1. HfZn₂In in P4/mmm: DFT-r2SCAN mean atomic volume 17.7 Å3/atom
2. disulfur dichloride in Fdd2: r2SCAN+rVV10 mean atomic volume 26.4 Å3/atom
3. CsCeFeSe₃ in Cmcm: r2SCAN+rVV10 mean atomic volume 31.0 Å3/atom
4. NaScNp₂O₈ in Cmmm: DFT-r2SCAN mean atomic volume 13.3 Å3/atom